Computed values

1. Mo(321) with adsorbed CO2: RPBE//rev-vdW-DF2 (remark: the same calculation in rev-vdW-DF2 missed its lab check on binding energies) harmonic free energy of adsorption at 10 Pa (200 °C) 0.08 eV, harmonic free energy of adsorption at 10 Pa (300 °C) 0.33 eV, harmonic free energy of adsorption at 10 Pa (400 °C) 0.58 eV
2. α-cristobalite SiO2(101) with 4.9 Si-CH3 per nm², F atom (in F2N; bonded to N; one of 2 alike) of reacted NF3 (split into CH3F2N (with CH3 from the slab, with no bond to the surface) and F (on Si)), coverage 0.61 per nm²: r²SCAN on r²SCAN+rVV10 geometries (remark: other products may be lower) Bader charge of F (ground state) -0.36 e, Bader charge of F (with the core hole, counting its charge) 0.18 e, adsorbate's gain of Bader electrons with the core hole (which overstates the charge transfer) 0.27